First-principles data

r2SCAN run on CsSc₁₆N₁₆ (Cmmm) finished: formation energy = -2.02 eV per atom
r2SCAN run on Mg₃Pd₂₀Si₆ (I4/mmm) finished: formation energy = -0.61 eV per atom
r2SCAN+rVV10 run on Cs₂MgS₃ (Pbcm) finished: formation energy = -1.30 eV per atom
r2SCAN run on Sr4GeSe2 (I-42d) finished: formation energy = -1.55 eV per atom
r2SCAN run on Na2Sc2Hf5N8 (P-3m1) finished: formation energy = -1.78 eV per atom
r2SCAN run on SrCaBN₂Cl (R3m) finished: formation energy = -1.72 eV per atom
r2SCAN+D4 run on Zr₃P₂SeI (R3m) finished: formation energy = -1.46 eV per atom
r2SCAN+rVV10 run on LiMg₂GaTe₄ (Pc) finished: formation energy = -0.86 eV per atom
r2SCAN run on Mo3CoGe8 (C2/m) finished: formation energy = 0.05 eV per atom
r2SCAN run on Na₇Li (P4/nmm) finished: formation energy = 0.00 eV per atom
r2SCAN run on RuCuAl₂ (P4/mmm) finished: formation energy = -0.57 eV per atom
r2SCAN run on Cr5S9 (R-3m) finished: formation energy = -0.85 eV per atom
r2SCAN run on YIrGe (Pnma) finished: formation energy = -1.02 eV per atom
r2SCAN run on Ni₃Cu₂ (R3̄m) finished: formation energy = 0.02 eV per atom
r2SCAN run on Ni₂VPb (Cmcm) finished: formation energy = -0.05 eV per atom
r2SCAN run on YGeNbO₆ (P2₁/c) finished: formation energy = -2.85 eV per atom